Simulation summary

wurtzite GaN doped with 16.7% Sc on the cation sites, (0001) film at 0% biaxial strain, one quasi-random Ga40Sc8N48 cell; r²SCAN+rVV10 (remark: this method missed its lab check); high-frequency dielectric constant perpendicular to the c axis: 5.59; ion-clamped dielectric constant parallel to c: 5.75
bixbyite diindium trioxide (Ia-3, No. 206), Al on the In site, charge +1, spin 1/2, on the In site with 6 O at a mean 2.19 Å, about C2 symmetry, nucleus: In with 6 O at 2.12 to 2.34 Å, 2.34 Å from the atom with the most spin, mean of 2 alike; DD-PBE0 on HSE06 geometries; indium-115 quadrupole coupling constant eQV_zz/h: 217 MHz; integrated spin magnetization in the atom's Voronoi volume: -0.004 electrons
isolated slab with 3 metal-atom layers built from bulk P21/c ZrO2 in the (011) orientation, bare; one-shot HSE06 on r²SCAN+rVV10 orbitals and geometries (remark: not checked against measurements; the k-mesh can miss a band edge); ionization potential (IP) at the face with the higher vacuum level: 7.87 eV; ionisation energy I measured to the lower of the slab's two vacuum levels: 7.22 eV; electron affinity (E_vac − EC), higher-E_vac face: 2.87 eV; electron affinity (EA) on the lower-vacuum-level side: 2.23 eV; calculated bandgap (counting any surface states): 5.0 eV
Cu at the Ir(111)/β-Si3N4(0001) coincidence interface, one solute atom per 1.60 nm², matched at 25:3 surface cells, rotated by 30°, Si3N4 strained by 3.2% and 3.2%; RPBE (remark: the same calculation in r2SCAN missed its lab check; an idealized interface, with no sites tried inside the Si3N4); Rice-Wang change in work of separation per solute atom, solute on the Ir fracture surface (negative if embrittling): 0.53 eV
*CH3C(CH)N → *CH3C(C)N + *H on the Al/Ni-terminated NiAl(110) facet; harmonic transition-state theory on RPBE//rev-vdW-DF2; log10 k_fwd (s⁻¹) at 200 °C: 2.6; log10 k_fwd (s⁻¹) at 300 °C: 4.4; log10 k_fwd (s⁻¹) at 400 °C: 5.7; log10 of the backward rate constant in site⁻¹ s⁻¹ at 300 °C and unit coverages: 8.2
the aqueous cleavage of the Si-Si bond of Si(SiH3)2(OH)-SiH3 (a cluster model of silicon) by water, 2 further explicit waters, in pure water, direct path with no adduct; ωB97M-V/SMD//B3LYP-D4 (remark: this method missed its lab check); ΔE_elec of the reactant complex vs. separated reactants: -39.2 kJ mol⁻¹; electronic energy of the transition state relative to the separated reactants (Si-O forms, Si-Si breaks and 4 H transfers): 70.2 kJ/mol; product complex (PC) electronic energy relative to infinitely separated reactants: -116.3 kJ mol⁻¹
sinoite (disilicon dinitride oxide), vacancy–H complex (Vac_Si–H_i), charge -3, C1 symmetry, local vibrational mode: the only one, mainly a stretch of O-H; DFT (r2SCAN); fraction of the mode's kinetic energy localized on the defect's H atom: 0.94; fraction of the mode's kinetic energy on one O atom 1.00 Å from the defect H atom: 0.06
the aqueous cleavage of the Si-O bond of Si(OSi(OH)3)(OH)2-OSi(OH)3 (a cluster model of SiO2) by F⁻, 3 further explicit waters, etchant at 1 mol/L, associative path; ωB97M-V/SMD//B3LYP-D4 (remark: this method missed its lab check); ΔE‡_elec(gas) contribution to ΔG‡ (25 °C): 52.6 kJ mol⁻¹; continuum solvation contribution to the Gibbs energy of activation at 25 °C: -7.2 kJ mol⁻¹; ΔZPVE term in ΔG‡ (25 °C): 3.1 kJ mol⁻¹; ΔH_therm contribution to ΔG‡(25 °C): -3.1 kJ mol⁻¹; −TΔ‡S (25 °C): 7.3 kJ mol⁻¹